r2SCAN+rVV10 with HSE06 band edges run on Fd-3m SrPd₂(100) contact on Fd-3m Si(100) (remark: this method failed a lab check: a barrier's change between two metals on one substrate) finished: electron barrier = 0.649 eV, hole barrier = 0.466 eV